DFT results

According to DFT-PBEsol, boron at the coincidence-lattice interface of copper (111) with the titanium-terminated (111) face of TiN (one solute atom per 0.66 nm², matched at 4:3 surface cells, rotated by 30°, TiN strained by -2.4% and -2.4%) (remark: the same calculation in r2SCAN missed its lab check; an idealized interface, with no sites tried inside the TiN; the conductor would break within itself first) has a Rice-Wang ΔW_sep per solute, solute retained on the cleaved Cu surface (< 0 embrittling) of 0.94 eV.
At the DFT-r2SCAN level, niobium substituting for tantalum in TaSi2 [P6222, no. 180] shows a Bader charge on Nb of 0.90 e, a local magnetic moment on Nb of 0 μB, a defect relaxation volume of 0.4 Å3, a shortest Nb-Si interatomic distance of 2.60 Å and a shortest Nb-Ta interatomic distance of 3.24 Å.
At the DFT-HSE06 level, osmium substituting for aluminum in wurtzite AlN [P63mc, no. 186] (charge 0, spin 1/2, about Cs symmetry, nucleus: Al with 4 N at 1.86 to 1.89 Å, 3.12 Å from the atom with the most spin, mean of 2 alike) (remark: the isotropic part lacks core polarization) shows an isotropic component of the aluminum-27 hyperfine interaction of -8.45 MHz and a ²⁷Al dipolar hyperfine coupling b (A∥ = a_iso + 2b) of 0.97 MHz.
According to r2SCAN on HSE06 geometries, a defect pair of silicon substituting for hafnium and aluminum substituting for hafnium in HfO2 [Pca21, no. 29] (charge 0, spin 1/2, about C1 symmetry, nucleus: Hf with 7 O at 2.05 to 2.41 Å, 2.41 Å from the atom with the most spin) (remark: a lower, rearranged state exists; the electron may be partly the host's own) has a site spin magnetisation (Voronoi-cell integration) of -0.006 electrons.
At the harmonic transition-state theory on r2SCAN+rVV10//rev-vdW-DF2 level, the reaction Al(CH3CH(CH2)CH3)3* → Al(CH3CH(CH2)CH3)2* + CH3CH(CH2)CH3* on Al/Sc-terminated Al3Sc(111) precovered with 2.0 Me-amd per nm² (2.03 nm² cell, Me-amd: N,N'-dimethylacetamidinate) (remark: the same calculation in rev-vdW-DF2 missed its lab check on clean surfaces' barriers; the layer rearranges into a higher form than its reference, and a lower one may exist; may be too fast, as any rise to the separated fragments isn't counted) shows a log₁₀ of the forward rate constant kf (s⁻¹) at 200 °C of 7.0, a log₁₀ of the forward rate constant kf (s⁻¹) at 300 °C of 7.9, a log₁₀ of the forward rate constant kf (s⁻¹) at 400 °C of 8.5 and a log₁₀ of the reaction probability per gas-surface collision at 300 °C, without blocking by the layer of -6.4.
According to LAK on r2SCAN geometries, an O atom (neighbours Ga at 1.86 Å (which has 5 O), Ga at 1.98 Å (4 O), In at 2.07 Å (5 O); 2.44 Å from the defect) at interstitial H (charge -1; as H on metal; nearest metals Ga at 1.6 Å, Ga at 2.0 Å, Ga at 2.9 Å, Ga at 3.0 Å and In at 3.1 Å) in a-InGaO (In:Ga = 1:2) (remark: such values missed their lab check; a learned potential made the glass; usually not the lowest form at this charge) has a ¹⁷O QCC (C_Q) of 5.70 MHz and a η (EFG) of 0.11.
At the DFT-r2SCAN level, a defect pair of the oxygen vacancy and nitrogen substituting for oxygen in rhombohedral LaAlO3 (charge -1) (remark: such values missed their lab check) shows a ΔEB(O 1s) relative to the perfect crystal (initial state, mean of 2 atoms 2.4 Å from the defect centre) of -0.05 eV, an O 1s initial-state CLS (binding-energy scale, perfect-crystal reference) of one atom at a distance of 2.9 Å from the defect centre of -0.21 eV, an O 1s initial-state CLS (binding-energy scale, perfect-crystal reference) of one atom at a distance of 3.0 Å from the defect centre of -0.06 eV, an O 1s initial-state CLS (binding-energy scale, perfect-crystal reference) of one atom at a distance of 3.1 Å from the defect centre of 0.08 eV, an initial-state O 1s BE shift vs. pristine bulk (one atom at 3.6 Å from the defect center, lower-valued of 2 distinct environments there) of 0.00 eV and an initial-state ΔEB(O 1s) w.r.t. perfect crystal (one atom at r = 3.6 Å from defect center, higher-valued of 2 site types at this r) of 0.06 eV.
At the DFT-r2SCAN level, Bi on Ta's site in amorphous Ta75Si25 (mean over sites) (remark: a learned potential made the glass) shows a Bader charge on the Bi atom of -0.57 e, a volume of the Bader basin of Bi of 22.3 Å3, a magnetic moment of Bi of 0 μB and a NN distance around Bi of 2.67 Å.
According to r2SCAN+rVV10, the band of the O-H stretch of hydrogen-bonded OH bonded to Si (the higher in wavenumber of 2 such; one mode per cell) at the reacting site after the step O-SiMe3* + ZrCp(NMe2)3 → O-Zr(C5H5)(NMe2)2* + SiMe3(NMe2) (earlier: SiMe3(NMe2) binds at O-H and loses NMe2 as HNMe2) on (101) surface of α-cristobalite SiO2 with 4.9 Q³ silanols/nm² (1.6 nm² cell) (remark: the product may have lower forms) has a d_avg of the bonds involved in the stretching mode of 0.977 Å, a longitudinal interatomic force constant (Cartesian IFC) of the bond of 43.3 eV/Å² and a hydrogen-bonding distance r(H···O) of 2.04 Å.
According to harmonic transition-state theory on optB88-vdW//rev-vdW-DF2, the loss of one H atom from adsorbed CH3OH to the Mo(321) surface, leaving CH3O* and H*, at a (CH3)3CN precoverage of 3.0 per nm² (1.67 nm² cell) (remark: the same calculation in rev-vdW-DF2 missed its lab check on clean surfaces' barriers; the layer has a lower arrangement that the search missed; the search may have missed a lower arrangement of the layer) has a log₁₀ of the forward rate constant kf (s⁻¹) at 200 °C of 11.3, a log₁₀ of the forward rate constant kf (s⁻¹) at 300 °C of 11.6, a log₁₀ of the forward rate constant kf (s⁻¹) at 400 °C of 11.9 and a log10 of the site-normalized backward rate constant in s⁻¹ at unit coverages, 300 °C of -5.0.
According to r2SCAN+rVV10, O3 on the fluorinated α-Al2O3 (1-102) face with 8.2 on-top F and 8.2 bridging F per square nanometre (coverage 0.82 per nm², intact) (remark: the surface is metastable, as it has a lower form; a bond of the surface opens) has a surface distortion energy of 0.72 eV, an E_def(adsorbate) of 0.16 eV, an interaction energy between the deformed adsorbate and the deformed surface of -1.85 eV, a nonlocal correlation contribution to the adsorption energy (dispersion) of -0.14 eV, a ΔZPVE upon adsorption of 0.06 eV and a maximum harmonic frequency of the adsorbate of 1439 1/cm.
At the rev-vdW-DF2 on r2SCAN+rVV10 geometries level, the reaction S-S + NH3 → S-NH2 + H-S of one molecule with one S-S bond in GeS2 glass (at one 2.06 Å bond picked as typical, with the attacked S bonded to 1 S and 1 Ge, and the leaving S to 1 S and 1 Ge at an angle of 94° to the bond) (remark: not checked against measurements; a learned potential made the glass; other bonds change too; includes a lasting rearrangement of the glass) shows an energy of the pre-reaction complex relative to the gas-phase molecule and the bare glass of -0.31 eV.
At the DFT (LDA) level, w-Al0.67Sc0.33N:Y with Y at 16.7% of cation sites ((0001) film at -2% biaxial strain, one quasi-random Al24Sc16Y8N48 cell, uniform polarization reversal through the layered hexagonal structure) shows a Psp (half the switching charge along c) of 101.3 μC/cm2.
At the DFT-r2SCAN level, a defect pair of a hydrogen interstitial and lithium substituting for zinc in zinc blende ZnSe [F-43m, no. 216] (charge 0, C3v symmetry, atom: the defect's Li, with 1 H and 3 Se as neighbours) (remark: the cell may be too small) shows an on-site force constant along the stiffest axis (all other atoms fixed) of 5.10 eV/Å², an on-site force constant along the intermediate principal axis (all other atoms fixed) of 5.08 eV/Å² and an on-site force constant along the softest direction (all other atoms fixed) of 0.56 eV/Å².
According to r2SCAN+rVV10, SiMe3(NMe2) adsorbed on GaN(0001), with three F for every four top Ga atoms (coverage 0.95 per nm², intact) (remark: not checked against measurements; the slab has an unscreened polarization field; a bond of the surface opens) has an adsorbate binding energy Eb (more negative = stronger binding) of -2.07 eV.
According to LAK on r2SCAN geometries, an H atom (of a hydroxyl; nearest O at 0.973 and 2.11 Å; its O has Zn at 1.92 Å (which has 4 O), Zn at 2.03 Å (5 O), Zn at 2.15 Å (4 O)) at interstitial H (charge +1; as a hydroxyl; nearest metals Zn at 2.4 Å, Zn at 2.5 Å, Zn at 2.7 Å, Zn at 2.8 Å and Ga at 3.1 Å) in amorphous In-Ga-Zn oxide (In:Ga:Zn = 3:1:2) (remark: such values missed their lab check, which had only other elements; a learned potential made the glass) has a ²H quadrupole coupling constant C_Q of 0.276 MHz and a η (EFG) of 0.04.
At the transition-state theory on RPBE with PBEsol's prefactor level, a single W adatom on Rh(111) under 3% of biaxial tension (remark: not checked against measurements) shows an adatom hop rate per path along the easy diffusion direction at 25 °C of 140000 s⁻¹, an adatom hop rate per path along the easy diffusion direction at 100 °C of 4e+06 s⁻¹, an adatom hop rate per path along the easy diffusion direction at 250 °C of 1.9e+08 s⁻¹ and an adatom hop rate per path along the easy diffusion direction at 400 °C of 1.6e+09 s⁻¹.
According to r2SCAN+rVV10, AlN, layered hexagonal, buckling suppressed by constraint, cation-site dopants Mg (16.7%) and Zr (16.7%) (clamped to the wurtzite phase's (0001) plane at -3% biaxial strain, one quasi-random Al32Mg8Zr8N48 cell) (remark: not checked against measurements) has an a-axis length of 3.146 Å and a cell length c of 4.751 Å.
According to HSE06-D3(BJ)//r2SCAN+rVV10, the etch step *InCl + Cl2(g) → *InCl-Cl + Cl (on 1 As), where Cl is shared with In (Cl2 splitting its Cl-Cl bond; once the site has reacted with 1 Cl2) on bare (110) facet of InAs (1.57 nm² cell) (remark: not checked against measurements; a barrierless path may exist; a higher saddle may lie on the way; a lower path may exist; the saddle covers only a later part of the step; the saddle covers only part of the step) has a backward reaction barrier of 0.11 eV.
At the r2SCAN+rVV10 on rescaled rev-vdW-DF2 geometries level, Rh in place of one N atom 4.3 Å below the TiN(100) surface (remark: the same calculation in rev-vdW-DF2 missed its lab check on pure metals) shows a substitution energy E_sub, Rh on N site, μ_Rh = μ(bulk Rh), μ_N = μ(NH3, gas) − 3/2 μ(H2) of 6.39 eV.
According to transition-state theory on RPBE//r2SCAN+rVV10, the etch step F2(g) → F (on the site's neighbour Si) + F (on the site's own Si), with the surface's Si-Si parted (the first reaction of F2 near the Si-Si back bond of (*Si)(*SiH)SiF2; once the site has reacted with 1 HF) on H/Si(110) at a coverage of one H on every top-layer Si atom (1.25 nm² cell) (remark: r2SCAN+rVV10 missed its lab check on barriers; another bond may react more easily; the saddle may be that of another motion) has a log10 of the reaction rate per free site in s⁻¹ from the gas phase at 1 Torr and 25 °C of 2.2, a log10 of the reaction rate per free site in s⁻¹ from the gas phase at 1 Torr and 250 °C of 3.0 and a log10 of the reaction rate per free site in s⁻¹ from the gas phase at 1 Torr and 600 °C of 3.5.
At the DFT-HSE06 level, manganese substituting for silicon in sinoite (Si2N2O) (charge 0, spin 3/2, about C1 symmetry, nucleus: O with 1 Si at 1.62 Å and 1 Mn at 1.77 Å, 1.77 Å from the atom with the most spin) shows a ¹⁷O isotropic hyperfine coupling constant of -6.37 MHz, an anisotropic ¹⁷O hyperfine coupling constant b (A∥ = a + 2b) of -4.57 MHz, a CQ(¹⁷O) of -3.67 MHz, a quadrupole asymmetry parameter of 0.30, a site spin magnetisation (Voronoi-cell integration) of 0.084 electrons and a net s-electron spin within the atom's projector augmented-wave sphere of 0.002 electrons.
At the PBE0-D3(BJ) on r2SCAN+rVV10 geometries level, the reaction Si-CH3 + HBr → Si-Br + CH4 of one molecule with one Si-CH3 bond in organosilicate glass (SiCOH) with one methyl group to each Si (modelled as Si22C22O33H66) (at one 1.84 Å bond picked as typical, with the attacked Si bonded to 3 O and 1 C, and the leaving C to 3 H and 1 Si at angles of 109°, 112° and 112° to the bond) (remark: barely checked against measurements; the glass is a bond-switching model; probably about 0.2 eV too low, to judge by coupled cluster on molecules) shows an ETS (vs. free gas + empty glass) of 1.54 eV and a reaction barrier measured from the molecule's most stable state beside the bond of 2.05 eV.
According to HSE06 on r2SCAN geometries, an O atom (bonded to 2 Ga and 1 Zn; 3.67 Å from the defect) at interstitial H (charge +1; as a hydroxyl; nearest metals Ga at 2.4 Å, Zn at 2.5 Å, Ga at 2.8 Å, Zn at 2.9 Å and Ga at 3.1 Å) in amorphous In-Ga-Zn oxide (In:Ga:Zn = 3:2:1) (remark: such values missed their lab check; a learned potential made the glass) has a ¹⁷O QCC (C_Q) of 5.65 MHz.